YRu2GeSi (I4mm), (100) surface, 4.2 Å film by r2SCAN+rVV10 -> work function 4.5 eV
ZnTa2SO5 (P1), middle pair by LDA -> calculated widest gap near the Fermi level 2.388 eV, calculated gap between filled and empty levels 2.388 eV
wurtz-stannite Ag₂CdGeS₄, Sn replacing Ge, on 1 of 4 sublattice sites by PBEsol -> substitution energy 0.0 eV
Fe₂Co₂Ge (0001) surface (R3̄m), 4.1 Å slab by WC -> calculated band gap 0.0 eV
CdSnPSb (I2₁2₁2₁), Fe replacing Sn, on 1 of 8 sublattice sites by HSE06 -> substitution energy 1.1 eV
SnTe2 (P-3m1), (11-20) surface, 10.7 Å film by optPBE-vdW -> density of states within about 0.2 eV of the Fermi level 0.745 states/eV per atom
V₂CrB₆ (101̄0) surface (P6/mmm), 8.9 Å slab by PBEsol+DMFT -> largest lasting moment of a d shell in the paramagnet 0.543 μB, largest instantaneous moment of a d shell 1.958 μB, mass enhancement of the quasiparticles 1.355
Y₂PtSi, (001) film, film thickness ~7 Å, plane indexed on the ordered lattice, Lu replacing the outermost Y atoms by HSEsol+SOC -> work function 2.9 eV
CaPtPdIn (F4̄3m) by MACE-MPA-0 (machine-learned potential) -> lowest optical phonon at the zone centre (negative if imaginary) 65.35 cm⁻¹
scheelite-type LuVO4 (I41/a), Ti substituting for Lu, 1 in 4 by r2SCAN+rVV10 -> net spin moment of the cell 1 μB, largest spin moment on one atom 0.713 μB
ordered TaW₀.₅Mo₂.₅ (Fmmm) by HSE06 -> volume 16 Å³/atom
Mg₂Rh₅B₄ (Fmmm) by PBEsol -> density of states within about 0.4 eV of the Fermi level 0.310 states/eV per atom, shear modulus (Hill average) 79.34 GPa, Young's modulus (Hill average) 207.2 GPa, Poisson's ratio (Hill average) 0.306